{"compound": "ZrO2", "space_group": "No. 137", "system": "tetragonal phase, tensile loading in the [110] direction, all other stress components relaxed", "method": "r2SCAN", "remark": "past the first instability in r2SCAN", "ΔV/V0 at 20% tensile strain [%]": 16.6, "ΔV/V0 at 22.5% tensile strain [%]": 19.1, "ΔV/V0 at 25% tensile strain [%]": 22.0, "ΔV/V0 at 27.5% tensile strain [%]": 24.8, "ΔV/V0 at 30% tensile strain [%]": 28.0, "ΔV/V0 at 32.5% tensile strain [%]": 31.2}